elpasolite cesium sodium lanthanum bromide by r²SCAN+rVV10 → electron effective mass for density of states calculations 28 m_0, effective DOS Nc (T = 300 K) 3.8e+21 cm^-3, energy distance from the lowest conduction band to the next 0.07 eV, hole effective mass mh* 1.9 m_0, density-of-states mass md* for holes 7.5 m_0, VB effective density of states at 300 K 5.1e+20 cm^-3
CsSc(SO4)2 (space group P-3m1) by DFT-r2SCAN → electron effective mass for density of states calculations 2.1 m_0, effective DOS Nc (T = 300 K) 7.4e+19 cm^-3, energy distance from the lowest conduction band to the next 0.27 eV, hole effective mass mh* 5.5 m_0, density-of-states mass md* for holes 20 m_0, VB effective density of states at 300 K 2.2e+21 cm^-3
BaErF₅ (space group No. 15) by DFT-r2SCAN → electron effective mass for density of states calculations 0.67 m_0, effective DOS Nc (T = 300 K) 1.4e+19 cm^-3, energy distance from the lowest conduction band to the next 0.45 eV, hole effective mass mh* 6.4 m_0, density-of-states mass md* for holes 5.5 m_0, VB effective density of states at 300 K 3.3e+20 cm^-3
Ac₂SF₄ (space group No. 166) by DFT-r2SCAN → electron effective mass for density of states calculations 0.70 m_0, effective DOS Nc (T = 300 K) 1.5e+19 cm^-3, energy distance from the lowest conduction band to the next 0.95 eV, hole effective mass mh* 2.3 m_0, density-of-states mass md* for holes 5.4 m_0, VB effective density of states at 300 K 3.2e+20 cm^-3
KMo2SbO8 (space group P-1) by DFT-r2SCAN → electron effective mass for density of states calculations 9.9 m_0, effective DOS Nc (T = 300 K) 7.8e+20 cm^-3, energy distance from the lowest conduction band to the next 0.11 eV, hole effective mass mh* 1.3 m_0, density-of-states mass md* for holes 3.2 m_0, VB effective density of states at 300 K 1.4e+20 cm^-3
Zn₂FeTaO₆ (space group No. 11) by r²SCAN+U → electron effective mass for density of states calculations 13 m_0, effective DOS Nc (T = 300 K) 1.2e+21 cm^-3, energy offset of the next same-spin conduction band 0.00 eV, hole effective mass mh* 4.1 m_0, density-of-states mass md* for holes 8.6 m_0, VB effective density of states at 300 K 6.4e+20 cm^-3
Ca₃(BO₃)As (space group No. 194) by DFT-r2SCAN → electron effective mass for density of states calculations 0.54 m_0, effective DOS Nc (T = 300 K) 1e+19 cm^-3, energy distance from the lowest conduction band to the next 0.14 eV, hole effective mass mh* 2.2 m_0, density-of-states mass md* for holes 4.3 m_0, VB effective density of states at 300 K 2.3e+20 cm^-3
Rb₂EuF₆ (space group No. 164) by DFT-r2SCAN → electron effective mass for density of states calculations 5.2 m_0, effective DOS Nc (T = 300 K) 2.9e+20 cm^-3, energy offset of the next same-spin conduction band 0.13 eV, separation between the spin-up and spin-down conduction band minima 3.70 eV, hole effective mass mh* 7.2 m_0, density-of-states mass md* for holes 7.3 m_0